{"compound": "AlTaOs2", "space_group": "Fm-3m", "system": "gap: HSE06, wavelength: 365, period: 100, width: 30, height: 200", "method": "Meep, on r2SCAN", "TM transmittance of the wire-grid polarizer at 365 nm [%]": 38}
{"compound": "NbGeAs", "space_group": "P4/nmm", "system": "gap: HSE06, wavelength: 365, period: 100, width: 30, height: 200", "method": "Meep, on r2SCAN", "TM transmittance of the wire-grid polarizer at 365 nm [%]": 47}
{"compound": "Re2N", "space_group": "P63/mmc", "system": "gap: HSE06, wavelength: 365, period: 100, width: 30, height: 220", "method": "Meep, on r2SCAN", "TM transmittance of the wire-grid polarizer at 365 nm [%]": 47}